Simulation summary

the gas-phase dissociative ionization e⁻ + Ir(N2) → Ir⁺ + N2 + 2 e⁻ by CCSD(T)//ωB97X-D3(BJ) (remark: not checked against measurements; a large triples correction; a ground state's spin is unsure) -> 0 K thermochemical threshold energy 9.59 eV
gas-phase dissociative ionization e⁻ + CaMe → Ca⁺ + CH3 + 2 e⁻ by ωB97M-V//ωB97X-D3(BJ) (remark: not checked against measurements) -> 0 K thermochemical threshold energy 7.54 eV
gas-phase dissociative ionization e⁻ + Ti(NH2)2(NMe2) → Ti(NH2)2 + NMe2⁺ + 2 e⁻ by CCSD(T)//ωB97X-D3(BJ) (remark: not checked against measurements; a ground state's spin is unsure; the ion is taken intact, though it has a lower isomer) -> 0 K thermochemical threshold energy 12.80 eV
TiBr₂ + Cl⁺ + 2e⁻ channel in the electron ionization of gas-phase TiClBr₂ by CCSD(T)//ωB97X-D3(BJ) (remark: not checked against measurements) -> 0 K thermochemical threshold energy 17.40 eV
gas-phase dissociative electron attachment e⁻ + α-terpinene → C10H15⁻ (SMILES C[C](C)C1=CC=C(C)CC1) + H, parent molecule: 1-isopropyl-4-methyl-1,3-cyclohexadiene by r2SCAN-D4//ωB97X-D3(BJ) (remark: not checked against measurements) -> 0 K thermochemical threshold energy 2.49 eV
gas-phase dissociative ionization e⁻ + InMe(OMe) → In(OMe) + CH3⁺ + 2 e⁻ by B2GP-PLYP-D3(BJ)//ωB97X-D3(BJ) (remark: not checked against measurements) -> 0 K thermochemical threshold energy 10.32 eV
gas-phase dissociative electron attachment e⁻ + ZrMeF2 → ZrMeF + F⁻ by B2GP-PLYP-D3(BJ)//ωB97X-D3(BJ) (remark: not checked against measurements; a ground state's spin is unsure) -> 0 K thermochemical threshold energy 3.63 eV
gas-phase DEA reaction AlCl(NH₂)₂ + e⁻ → Al(NH₂)₂ + Cl⁻ by CCSD(T)//ωB97X-D3(BJ) (remark: not checked against measurements) -> 0 K thermochemical threshold energy 1.72 eV
gas-phase dissociative ionization e⁻ + SiCpF3 → SiCpF2⁺ (rearranged) + F + 2 e⁻ by PBE0-D3(BJ)//ωB97X-D3(BJ) (remark: not checked against measurements) -> 0 K thermochemical threshold energy 13.33 eV
gas-phase EI fragmentation SiH₃(NSi₂H₆) + e⁻ → [SiH₂(NSi₂H₆)]⁺ + H + 2e⁻ by r2SCAN-D4//ωB97X-D3(BJ) (remark: not checked against measurements) -> 0 K thermochemical threshold energy 10.46 eV
gas-phase dissociative electron attachment e⁻ + AlH2(iBu) → AlH2⁻ + iBu by B2GP-PLYP-D3(BJ)//ωB97X-D3(BJ) (remark: not checked against measurements) -> 0 K thermochemical threshold energy 2.33 eV
the gas-phase dissociative electron attachment e⁻ + Ru(CO)(CNMe) → Ru(CO)⁻ + CNMe, CNMe: methyl isocyanide by r2SCAN-D4//ωB97X-D3(BJ) (remark: not checked against measurements; a ground state's spin is unsure) -> 0 K thermochemical threshold energy 0.86 eV